DFT results

1. o-HfO₂ (space group Pca2₁, orthorhombic), Zr incorporated on the Hf sublattice adjacent to an O vacancy: HSE06 (remark: shallow levels aren't counted) highest stable charge 2 e, lowest stable charge -2 e